First-principles data

Within r2SCAN meta-GGA, BaMo3N6 (space group P-62m, No. 189) is found to have a volume per atom of 14.8 Å3/atom.